vacancy-compensated Mg-doped Pca2₁ ZrO2, Mg on 6.25% of cation sites and vacancies on 3.12% of O sites, (001) film at +2% biaxial strain, one quasi-random Zr30Mg2O62 cell, uniform polarization reversal through the tetragonal structure
functional: r²SCAN+rVV10
remark: the tetragonal structure is distorted
volume per cation at the transition state: 34.79 Å^3
computed Eg (at the transition state): 4.37 eV

α-cristobalite SiO2(101) surface with a single-silanol density of 4.9 nm⁻², reaction O-WCl4* + H2S → O-WCl3(SH)* + HCl (co-reactant's ligand exchange; following O-H* + WCl5 → O-WCl4* + HCl; the grafted W is bonded to one O and one OH of the surface), 1.63 nm² cell
functional: transition-state theory on RPBE//r²SCAN+rVV10
remark: r2SCAN+rVV10 missed its lab check on barriers; the saddle may be that of another motion
log10 of the rate constant in s⁻¹ from the adsorbed state at 300 °C: 7.3
log10 of the rate constant in s⁻¹ from the adsorbed state at 400 °C: 8.2